First-principles data

formula; symmetry; theory; electron band mass [m0]
AgMg2AlTe4; I-42m; r2SCAN+rVV10; 0.19
CoIrSb6; C2/m, #12; DFT-r2SCAN; 0.15
C12H8Br2O2S; C2/c; r2SCAN+rVV10; 3.30
TlNiSbS3; P2_1/m, #11; r2SCAN+rVV10; 1.20